- Cu2MgO3 (Pmmn): r2SCAN G-modulus 66.2 GPa, Young's modulus of elasticity 166 GPa, Poisson's coefficient ν 0.25, D_calc 5.54 g cm⁻³, incompressibility K 101 GPa, elastic anisotropy index Aᵁ 1.1